Q: What does binary-encounter-Bethe (BEB) theory on Hartree-Fock orbitals with an ωB97M-V threshold give for gaseous HfCl2(OiPr) (name: dichloro(isopropoxo)hafnium) (remark: not checked against measurements; Hartree-Fock's electronic state may differ from DFT's)?
A: The total EI cross section (8 eV) is 0.121 Å², the total EI cross section (10 eV) is 0.451 Å², the total EI cross section (12 eV) is 0.732 Å², the total EI cross section (15 eV) is 2.43 Å², the total EI cross section (20 eV) is 6.79 Å² and the total EI cross section (30 eV) is 12.9 Å².

Task: estimate the ωB97M-V/SMD//B3LYP-D4 result for the first transition state in the aqueous cleavage of the Ga-O bond of Ga(OH)2(H2O)-OIn(OH)2(H2O) (a cluster model of an oxide of In, Ga, Zn or Sn, such as IGZO or ITO) by HCl (3 further explicit waters, etchant at 1 mol/L, its parts already together, a path on which the metal first binds the new group; at this point: Ga-Cl forms) (remark: the vibrations don't confirm a saddle).
Answer: Wiberg bond order between the central Ga and the leaving O 0.51, q_IAO(central Ga) 1.32 e, IAO-derived partial atomic charge on the O being displaced -0.85 e and Ga-Cl Wiberg bond order (forming bond) 0.13

Q: What does rev-vdW-DF2 give for SiH2F2_ads → SiHF2_ads + H_ads on silicon-terminated CoSi2(111) (remark: this method missed its lab check; the saddle is mainly another motion than the bond's breaking)?
A: The reaction barrier measured from the adsorbed reactant is 0.38 eV and the transition-state energy referenced to the vapor-phase reactant is 0.16 eV.

Task: estimate the HSE06 result for the Si_N defect in β-trisilicon tetranitride (charge +2, spin 1/2, on the N site with 3 Si at a mean 1.73 Å, about C1 symmetry, nucleus: N with 3 Si at 1.71 to 1.74 Å, 2.97 Å from the atom with the most spin).
Answer: Np↑ − Np↓ in the atom's PAW sphere 0.048 electrons

Task: estimate the RPBE + transition-state theory with a kT/h prefactor result for oxygen vacancy near the a-Al2O3/a-InGa3Zn2O8 interface (5.1 Å into the amorphous Al2O3 from interface 2, total charge 0, reaction: the O vacancy + H2 → 2 H on its cations) (remark: one path at one site in one model; not checked against measurements).
Answer: log10 of the reverse-reaction rate per second with zero-point vibrational energy correction, 125 °C -3.6 and log10 of the reverse-reaction rate per second with zero-point vibrational energy correction, 400 °C 3.4

Q: What does r2SCAN+rVV10 give for perovskite SrTiO3 with 1 Ga and 1 Ta both substituting for Ti per 4 formula units (lowest-energy configuration found, zero stress, space group P4, pseudocubic axes with a ≤ b ≤ c) (remark: this method missed its lab check; functionals disagree on whether it's polar; the cell is polar, so this may be a frozen ferroelectric's response; omits the quantum motion that keeps real SrTiO3 non-polar)?
A: The a-axis soft-mode frequency is 101 1/cm, the soft phonon frequency for polarization along b is 101 1/cm, the soft-mode frequency along the c axis is 106 1/cm, the soft-mode dielectric strength normalised to the sum over all polar phonons (E ∥ a) is 0.11, the relative contribution of the soft mode to the lattice dielectric constant along b is 0.11 and the relative weight of the soft mode in the phonon part of the permittivity (E ∥ c) is 0.76.

Q: What does transition-state theory on rev-vdW-DF2//r2SCAN+rVV10 give for the reaction SiCl2* → SiCl* + Cl* (decomposition of an adsorbed fragment; the group's Cl moves to a surface Ge atom that is two bonds from its site) bridging the two atoms of one dimer (Ge and Ge) on otherwise bare Si(001)-2×1 with a single-atomic-layer Ge termination (surface supercell of 2.36 nm²) (remark: r2SCAN+rVV10 missed its lab check on barriers)?
A: The log k (base 10, s⁻¹), 400 °C is 7.3, the log k (base 10, s⁻¹), 600 °C is 8.5, the log k (base 10, s⁻¹), 800 °C is 9.2 and the log k (base 10, s⁻¹), 1000 °C is 9.8.

Task: estimate the r2SCAN + T-matrix and Boltzmann transport result for W on B's site in zinc-blende BP (F-43m) (charge +1, 2 unpaired electrons, no free-carrier scattering, 1e20 defects/cm³) (remark: this method missed its lab check on dopants that give free carriers; leaves out scattering by the defect's spin or reorientation).
Answer: lattice thermal conductivity reduction at 300 K 78 % and thermal resistivity increment ΔW (300 K) 7.3 m K/kW